DFT results

a-InGaZnO4 (cooling rate 270 K/ps), O atom (bonded to 1 In and 2 Ga; 3.64 Å from the defect) at an O vacancy holding two H (charge +2; as one H on metal and a hydroxyl; the missing O was bonded to 3 Zn; nearest metals Zn at 1.8 Å, Zn at 2.2 Å, Zn at 2.5 Å, Zn at 3.2 Å and In at 3.7 Å) | HSE06 on r2SCAN geometries (remark: such values missed their lab check; a learned potential made the glass) | ¹⁷O quadrupolar coupling constant C_Q: 4.65 MHz
amorphous mixed oxide of indium, gallium and zinc in the atomic proportions 3:2:1, O atom (bonded to 1 In, 1 Ga and 1 Zn; 2.70 Å from the defect) at an O vacancy holding one H (charge -1; as H on metal; the missing O was bonded to 2 In and 2 Ga; nearest metals Ga at 2.0 Å, In at 2.1 Å, In at 2.2 Å, Ga at 2.2 Å and In at 3.5 Å) | r²SCAN (remark: not checked against measurements; a learned potential made the glass; metals trap two of the electrons, and in HSE06 such forms are almost never as stable as charge +1; without the cell's charged background, about 0.2 eV higher per unit of positive charge; with the core hole its sign may differ) | initial-state O 1s core-level binding energy shift relative to the O average in the defect-free film: -0.39 eV | initial-state ΔBE(O 1s) vs. the same atom without the defect: -0.15 eV
the gas-phase dissociation FeOF2⁻ → FeF2 + O⁻ | ωB97M-V//ωB97X-D3(BJ) (remark: not checked against measurements; unsure, as CCSD(T) disagrees; the double hybrid and the other functionals disagree) | dissociation energy (T = 0 K): 4.21 eV
Mn_W defect in a free-standing 2H-WS2 monolayer | rev-vdW-DF2 (remark: its spin or shape changed in this method; such values missed their lab check) | trap level E_t − E_v (+/0): 0.62 eV | trap depth E_c − E_t (+/0): 1.25 eV | (+1/0) charge transition level relative to the vacuum level: -5.31 eV | trap level E_t − E_v (0/-): 1.59 eV | trap depth E_c − E_t (0/-): 0.27 eV | (0/-1) charge transition level relative to the vacuum level: -4.34 eV
GaP [F-43m], intrinsic stacking fault on (111), under 3% tensile strain along the plane's normal, counting the work against that constant stress | HSE06 on r2SCAN geometries | −eΔφ across the fault, going toward the cation face (φ = electrostatic potential): 0.005 eV
Nb [Im-3m], freestanding 1.41-nm-thick (110)-oriented thin film, 6-atomic-layer film with current flowing along [001] at 300 K | PBEsol + non-self-consistent spin-orbit coupling on rescaled r2SCAN geometries (remark: not checked against measurements) | conductance per unit width in the ballistic limit: 30.5 G₀/nm | conductance per unit cross-section in the ballistic limit: 1.70 ×10¹⁵ S/m² | ballistic G/A as a fraction of the bulk value: 0.859 | bulk-normalized conductivity (CRTA, same τ as bulk): 0.770
diamond cubic Si [Fd-3m], interstitial F atom neighboring an interstitial O atom, charge 0, spin 1/2, about Cs symmetry, nucleus: F with 1 Si at 1.63 Å, part of the defect, 2.4 Å from the atom with the most spin | PBEsol on HSE06 geometries (remark: this charge is never the stable one) | Voronoi atomic spin population ρ: 0.024 electrons
Al4Ca [I4/mmm], Ca on the Al site, site point group 4mm, Wyckoff multiplicity 4 | PBEsol + dilute-defect thermodynamics with r2SCAN vibrations (remark: not checked against measurements) | log10 of the equilibrium defect concentration per lattice site at 400 °C in the stoichiometric crystal: -22.8 | log10 of the equilibrium defect site fraction (per lattice site) at 400 °C, 0.2 at.% Al excess: -25.0 | log10 of the equilibrium defect site fraction (per lattice site) at 400 °C, 0.2 at.% Ca excess: -12.0
gas-phase reaction BH2Ph → BH + C6H6 | transition-state theory on ωB97M(2)//PBE0-D3(BJ) (remark: not checked against measurements) | log10[k∞(200 °C)/s⁻¹]: -32.7 | log10[k∞(300 °C)/s⁻¹]: -24.5 | log10[k∞(400 °C)/s⁻¹]: -18.8
gaseous MoCpCl(CO)3, name: tricarbonylchloro(cyclopentadienyl)molybdenum | ωB97X-D3(BJ) | vibrational zero-point energy: 3.067 eV
gas-phase reaction BH2(OEt) → BH + EtOH | CCSD(T)//PBE0-D3(BJ) (remark: not checked against measurements; the saddle lies below the separated products) | one-step enthalpic barrier at 298 K: 455.0 kJ mol⁻¹
phosphorus at the Σ5 (001) twist grain boundary in face-centered cubic iridium, most compressed Ir substitutional site, solute coverage 1/0.74 nm⁻² | r²SCAN (remark: this method missed its lab check) | solute segregation energy, referenced to a substitutional site in bulk Ir (negative values favour segregation): -0.26 eV
an antiparallel bilayer of ZrSe2 in AbC AcB stacking, sites lettered from the bottom, anions in capitals, doped by two symmetric gates, carriers at 300 K, atoms held fixed, steps are vacuum above minus below, each extrapolated to the plane midway between the outermost atoms | LDA (remark: the same calculation in r2SCAN+rVV10 missed its lab check) | potential step at a hole density of 3×10¹³ cm⁻²: 72.3 mV | potential step at a hole density of 1×10¹³ cm⁻²: 90.5 mV | potential step at a hole density of 0.3×10¹³ cm⁻²: 108.1 mV | electrostatic potential step without doping: 112.0 mV | ΔV at n_e = 0.3×10¹³ cm⁻²: 100.2 mV | ΔV at n_e = 1×10¹³ cm⁻²: 68.7 mV
an O vacancy near the interface of amorphous Al2O3 on amorphous InGa3Zn2O8, 3.1 Å into the amorphous Al2O3 from interface 2, at a site bonded to 3 Al, Fermi level at the VBM of amorphous InGa3Zn2O8, against O2 molecules | HSE06 (remark: one site in one model; not checked against measurements) | E_f (q = +1): 2.18 eV | E_f (q = 0): 5.71 eV
S at the Ir(111)/TiN(111) coincidence interface with N-terminated TiN, solute at an Ir site, 0.9 Å from the interface plane, 1.02 nm² of interface per solute atom, matching 16:13 surface unit cells, rotated 13.9°, TiN at 0.8% and 0.8% strain | r²SCAN (remark: not checked against measurements; an idealized interface, with no sites tried inside the TiN) | solute segregation energy, referenced to a substitutional site in bulk Ir (negative values favour segregation): -2.49 eV
an isolated pair of neutral H and Cr atoms, lowest electronic state found | scalar-relativistic r2SCAN | HOMO level at 1.2 Å separation: -4.22 eV | HOMO level at 1.3 Å separation: -4.34 eV